Simulation summary

Calculations on the removal of one surface atom as TiF4(g) on fluorinated anatase TiO2(101), with 5.2 terminal F and 5.2 bridging F per nm², after replacing 5.2 O per nm² by 2 F each (1.16 nm² cell) with rev-vdW-DF2//r²SCAN+rVV10 (remark: not checked against measurements; a rebuilt layer, which a real surface needn't reach; an upper bound) yield an energy required for removal at the least strongly held site found, any ligands being taken from the surface of 3.30 eV.
Calculations on the removal of one surface atom as GeBr2(g) on mixed H/Br-terminated Ge(111), made from the one-H-per-top-Ge-atom surface by replacing 4.8 H per nm² with Br (surface unit cell of 1.25 nm²) with RPBE//r²SCAN+rVV10 (remark: not checked against measurements; an upper bound) yield an energy required for removal at the least strongly held site found, any ligands being taken from the surface of 2.04 eV.
Calculations on the removal of one surface atom as CF4(g) on initially bare 4H-SiC(11-20), after adsorbing 18.6 F per nm² (1.07 nm² cell) with RPBE//r²SCAN+rVV10 (remark: not checked against measurements; a rebuilt layer, which a real surface needn't reach; an upper bound) yield an energy required for removal at the least strongly held site found, any ligands being taken from the surface of 5.25 eV.
With RPBE//r²SCAN+rVV10, we obtain for the removal of one surface atom as SrCl2(g) on hydroxylated, reconstructed SrO-terminated (001) surface of tetragonal SrTiO<sub>3</sub>, with OH bridging two Sr and lattice OH, after adsorbing 5.0 HCl per nm² (surface unit cell of 1.21 nm²) (remark: not checked against measurements; a rebuilt layer, which a real surface needn't reach; an upper bound) an energy required for removal at the least strongly held site found, any ligands being taken from the surface of 2.54 eV.
Calculations on the removal of one surface atom as AlBr3(g) on AlN(10-10) with one OH on each top Al and one H on each top N, after 4.3 OH per nm² are replaced by Br (surface unit cell of 0.93 nm²) with r²SCAN+rVV10 (remark: not checked against measurements; an upper bound; the starting surface has a lower form) yield an energy required for removal at the least strongly held site found, any ligands being taken from the surface of 6.83 eV.